Simulation summary

LiY2S3 in C2/m by r2SCAN, from the optical spectrum → plasma energy of the free electrons 3.89 eV
triclinic Ca7Cr4O16(PO4)2 in P1 by r2SCAN+U, of the electrons alone, at long wavelengths → refractive index 1.731, birefringence 0.026
cubic Ba2HfTiO6 in Fm-3m by HSE06 → volume 13.5 Å³/atom
rhombohedral ordered GeTe0.75S0.25 in R-3m by r2SCAN+rVV10 → density 5.43 g/cm³, cohesive energy 3.45 eV/atom
Zn7(CN2)6(OH)F in Cm by DD-r2SCANH with spin-orbit coupling → calculated band gap 5.39 eV
rhombohedral TlScS2 in R-3m, (0001) surface by r2SCAN+rVV10 (remark: may be polar) → surface energy 0.93 J/m2
orthorhombic CaAlO(BO3) in Pccn by r²SCAN → net magnetic moment 0.00 μB/atom
MoO3 in Cc by r2SCAN+U → net magnetic moment 0.00 μB/atom
triclinic NaAlTe2 in P-1 by r²SCAN → net magnetic moment 0.00 μB/atom
triclinic Ag2Hg3Ga2S2Cl6 in P-1 by HSEsol, of the electrons alone, at long wavelengths → birefringence 0.546, refractive index 2.053
orthorhombic Cs2RbVTe3Se in Pmn21 by r2SCAN+rVV10 → net magnetic moment 0.00 μB/atom
monoclinic MnGeO4 in P21/c by r²SCAN → bulk modulus 251 GPa
LiSrBi in Pnma, temperature: 600, bands: hse06, carriers: electrons, doping: 19 by perturbation theory (r2SCAN) → electronic permittivity, as AMSET was given it 9.9
orthorhombic SiSeS in Pmmn, (001) surface by r2SCAN+rVV10 → ionization energy 5.02 eV
rhombohedral HfVO3 in R3c by r2SCAN+U → net magnetic moment 0.00 μB/atom
orthorhombic nickel germanide by r²SCAN → spin polarisation of the current, negative for the minority spin 0.00 %, lowest plasma frequency of any direction 4.77 eV, highest plasma frequency of any direction 5.48 eV, resistivity times mean free path 13.5 10⁻¹⁶ Ω m², resistivity times mean free path, along the best axis 11.9 10⁻¹⁶ Ω m², resistivity times mean free path, along the worst axis 16.6 10⁻¹⁶ Ω m²
rhombohedral TiWRe2 in R-3m, (01-18) surface by r²SCAN → work function 4.85 eV
monoclinic Rb2GaAlSn4 in Cc, temperature: 600, bands: hse06, carriers: holes, doping: 19 by AMSET without the carriers' screening of phonons (r2SCAN's bands fitted to HSE06's, with spin-orbit coupling) → mobility of holes at 600 K by AMSET along the second-best axis 93 cm²/(V s), share of polar phonons in the pure crystal's scattering of holes at 600 K 76 %, rate at which polar phonons scatter holes in the pure crystal at 600 K 20.4 per ps, conductivity with 10¹⁹ holes per cm³ at 600 K by AMSET 279 S/cm, Seebeck coefficient with 10¹⁹ holes per cm³ at 600 K by AMSET 306 μV/K, peak power factor with holes at 600 K by AMSET along the best axis 76.6 μW/(cm K²)
orthorhombic BaSnS3 in Pnma by r²SCAN → density 4.70 g/cm³, energy above competing phases 3 meV/atom, cohesive energy 4.16 eV/atom; vs measured: BaSnS3 (monoclinic): density = 4.14 g/cm³ (experimental)
trigonal Ca5Tm10H4O10F16 in P-3m1 by PBEsol → shear modulus 55 GPa, Young's modulus 141 GPa
SrPd3Ag2 in P6/mmm by r²SCAN → formation energy -0.37 eV/atom
orthorhombic ZnSiAs2 (zinc silicon arsenide) in I212121, start: r²SCAN, carriers: holes by G0W0@r2SCAN → hole mass by G0W0, in the lightest direction 0.36 mₑ, hole mass by G0W0, in the heaviest direction 0.48 mₑ, assured density-of-states mass of the holes by G0W0 0.38 mₑ, complexity factor of the holes by G0W0 0.9, assured complexity factor of the holes by G0W0 0.9
trigonal Bi2Sb in P-3m1 by r2SCAN+rVV10, from the Fermi surface → mean plasma frequency 10.67 eV
tetragonal W12Si23Bi4As in I4/mmm by r²SCAN → volume 15.6 Å³/atom